elementary step CN* -> C* + N* on the Cu(111) surface by rev-vdW-DF2 (remark: the surface itself rearranges) => C-N distance in the transition state (breaking bond) 2.08 Å, magnitude of the transition state's imaginary frequency (rigid slab) 162 cm-1, net Bader charge on the adsorbate in the transition state -1.68 e, zero-point correction to the forward barrier -0.04 eV
surface reaction CH3N(CH2)CH3(a) → N(CH3)2(a) + CH2(a) over Al-terminated TiAl(110) (γ phase) by rev-vdW-DF2 => C-N distance in the transition state (breaking bond) 1.93 Å, magnitude of the transition state's imaginary frequency (rigid slab) 420 cm-1, net Bader charge on the adsorbate in the transition state -1.20 e, zero-point correction to the forward barrier -0.14 eV
CH2NH(ads) → CH2(ads) + NH(ads) on Mo(111) by rev-vdW-DF2 => C-N distance in the transition state (breaking bond) 1.99 Å, magnitude of the transition state's imaginary frequency (rigid slab) 465 cm-1, net Bader charge on the adsorbate in the transition state -1.25 e, zero-point correction to the forward barrier -0.12 eV
CH2N* → CH2* + N* on the Mo/N-terminated β-Mo2N(001) surface by rev-vdW-DF2 => C-N distance in the transition state (breaking bond) 2.17 Å, magnitude of the transition state's imaginary frequency (rigid slab) 395 cm-1, net Bader charge on the adsorbate in the transition state -1.41 e, zero-point correction to the forward barrier -0.10 eV
elementary step HCN* → CH* + N* on Si-terminated MoSi2(10-11) (hexagonal phase) by rev-vdW-DF2 (remark: a much lower path may exist) => C-N distance in the transition state (breaking bond) 1.92 Å, magnitude of the transition state's imaginary frequency (rigid slab) 291 cm-1, net Bader charge on the adsorbate in the transition state -2.32 e, zero-point correction to the forward barrier -0.09 eV
CH3NCH2CH* dissociation into CH3N* and CH2CH* on the Ni/Si-terminated NiSi(111) surface by rev-vdW-DF2 => C-N distance in the transition state (breaking bond) 2.04 Å, magnitude of the transition state's imaginary frequency (rigid slab) 461 cm-1, net Bader charge on the adsorbate in the transition state -1.96 e, zero-point correction to the forward barrier -0.09 eV
surface reaction HCN_ads → CH_ads + N_ads on single-crystal Ru(10-11) by rev-vdW-DF2 => C-N distance in the transition state (breaking bond) 1.80 Å, magnitude of the transition state's imaginary frequency (rigid slab) 477 cm-1, net Bader charge on the adsorbate in the transition state -1.12 e, zero-point correction to the forward barrier -0.07 eV
the reaction CH3N(C)CH* → CH3NCH* + C* on Rh(111) by rev-vdW-DF2 => C-N distance in the transition state (breaking bond) 1.90 Å, magnitude of the transition state's imaginary frequency (rigid slab) 373 cm-1, net Bader charge on the adsorbate in the transition state -0.47 e, zero-point correction to the forward barrier -0.09 eV
CHNH2* → NH2* + CH* on the Si-terminated HfSi(210) surface (b < c < a) by rev-vdW-DF2 => C-N distance in the transition state (breaking bond) 2.16 Å, magnitude of the transition state's imaginary frequency (rigid slab) 340 cm-1, net Bader charge on the adsorbate in the transition state -1.48 e, zero-point correction to the forward barrier -0.11 eV
reaction CH2NH* → CH2* + NH* on Si-terminated IrSi(011) (axes b < a < c) by rev-vdW-DF2 => C-N distance in the transition state (breaking bond) 2.52 Å, magnitude of the transition state's imaginary frequency (rigid slab) 325 cm-1, net Bader charge on the adsorbate in the transition state -1.56 e, zero-point correction to the forward barrier -0.14 eV
surface reaction CH2NH* → CH2* + NH* on the N termination of ε-phase TaN(10-11) by rev-vdW-DF2 => C-N distance in the transition state (breaking bond) 2.16 Å, magnitude of the transition state's imaginary frequency (rigid slab) 427 cm-1, net Bader charge on the adsorbate in the transition state -1.30 e, zero-point correction to the forward barrier -0.12 eV
dissociation of adsorbed CH3NH to adsorbed CH3 and NH on Sc/Si-terminated ScSi(010) (c < a < b setting) by rev-vdW-DF2 => C-N distance in the transition state (breaking bond) 2.16 Å, magnitude of the transition state's imaginary frequency (rigid slab) 512 cm-1, net Bader charge on the adsorbate in the transition state -1.14 e, zero-point correction to the forward barrier -0.15 eV
CHNH2* → NH2* + CH* reaction on nickel-terminated δ-Ni2Si(100) (axes b < a < c) by rev-vdW-DF2 => C-N distance in the transition state (breaking bond) 2.07 Å, magnitude of the transition state's imaginary frequency (rigid slab) 256 cm-1, net Bader charge on the adsorbate in the transition state -0.93 e, zero-point correction to the forward barrier -0.12 eV
splitting of chemisorbed CH3N into adsorbed CH3 and a nitrogen adatom on Si-terminated Mo5Si3(110) by rev-vdW-DF2 => C-N distance in the transition state (breaking bond) 2.07 Å, magnitude of the transition state's imaginary frequency (rigid slab) 628 cm-1, net Bader charge on the adsorbate in the transition state -1.42 e, zero-point correction to the forward barrier -0.12 eV
CH3N(CH)N(ads) → CH3NN(ads) + CH(ads) on Pt(111) by rev-vdW-DF2 => C-N distance in the transition state (breaking bond) 2.03 Å, magnitude of the transition state's imaginary frequency (rigid slab) 449 cm-1, net Bader charge on the adsorbate in the transition state -0.13 e, zero-point correction to the forward barrier -0.10 eV
CHNCH* dissociation into HCN* and CH* on the Al/Co-terminated CoAl(110) surface by rev-vdW-DF2 => C-N distance in the transition state (breaking bond) 1.81 Å, magnitude of the transition state's imaginary frequency (rigid slab) 423 cm-1, net Bader charge on the adsorbate in the transition state -1.94 e, zero-point correction to the forward barrier -0.09 eV
the reaction CHNH* → CH* + NH* on Si-terminated PtSi(011) (axes b < a < c) by rev-vdW-DF2 => C-N distance in the transition state (breaking bond) 2.13 Å, magnitude of the transition state's imaginary frequency (rigid slab) 424 cm-1, net Bader charge on the adsorbate in the transition state -1.66 e, zero-point correction to the forward barrier -0.08 eV
elementary step CH2NH* + * → CH2* + NH* on Si-terminated TaSi2(10-12) by rev-vdW-DF2 (remark: the surface itself rearranges) => C-N distance in the transition state (breaking bond) 1.99 Å, magnitude of the transition state's imaginary frequency (rigid slab) 496 cm-1, net Bader charge on the adsorbate in the transition state -1.43 e, zero-point correction to the forward barrier -0.11 eV
carbon-depositing step CNH2* → NH2* + C* on mixed cobalt/silicon-terminated CoSi(100) by rev-vdW-DF2 => C-N distance in the transition state (breaking bond) 2.38 Å, magnitude of the transition state's imaginary frequency (rigid slab) 224 cm-1, net Bader charge on the adsorbate in the transition state -1.95 e, zero-point correction to the forward barrier -0.09 eV
CH3N(CH)CH* dissociation into CH3NCH* and CH* on the Al/Rh-terminated RhAl(110) surface by rev-vdW-DF2 => C-N distance in the transition state (breaking bond) 2.02 Å, magnitude of the transition state's imaginary frequency (rigid slab) 342 cm-1, net Bader charge on the adsorbate in the transition state -0.79 e, zero-point correction to the forward barrier -0.11 eV
carbon-depositing step CNH* → NH* + C* on mixed aluminum/iridium-terminated IrAl(110) by rev-vdW-DF2 => C-N distance in the transition state (breaking bond) 1.88 Å, magnitude of the transition state's imaginary frequency (rigid slab) 493 cm-1, net Bader charge on the adsorbate in the transition state -1.42 e, zero-point correction to the forward barrier -0.03 eV
the reaction CHNH2* → NH2* + CH* on N/Ti-terminated TiN(100) by rev-vdW-DF2 => C-N distance in the transition state (breaking bond) 2.25 Å, magnitude of the transition state's imaginary frequency (rigid slab) 278 cm-1, net Bader charge on the adsorbate in the transition state -0.32 e, zero-point correction to the forward barrier -0.13 eV
CH3N_ads → CH3_ads + N_ads step on the Ru/Si-terminated surface of CsCl-type RuSi(110) by rev-vdW-DF2 => C-N distance in the transition state (breaking bond) 2.00 Å, magnitude of the transition state's imaginary frequency (rigid slab) 566 cm-1, net Bader charge on the adsorbate in the transition state -1.20 e, zero-point correction to the forward barrier -0.11 eV
the reaction CH3N(CH3)CCH* → N(CH3)2* + CHC* on Al/Ni-terminated NiAl(110) by rev-vdW-DF2 => C-N distance in the transition state (breaking bond) 2.40 Å, magnitude of the transition state's imaginary frequency (rigid slab) 91 cm-1, net Bader charge on the adsorbate in the transition state -1.81 e, zero-point correction to the forward barrier -0.12 eV